{"formula": "VO2F", "sg": "Cmcm, no. 63", "xc": "DFT-HSE06", "theoretical E_g^dir [eV]": 3.01}
{"formula": "AuPS", "sg": "Pnma", "xc": "DFT-r2SCAN", "atomic volume [Å³ per atom]": 22.6}